Simulation summary

## Al3InP2As2 (Pmm2), +3% biaxial strain in the (010) plane
MACE-MPA-0 (machine-learned potential) results
energy relative to the unstrained cell: 19.23 meV/atom
mean in-plane stress, positive in tension: 4.276 GPa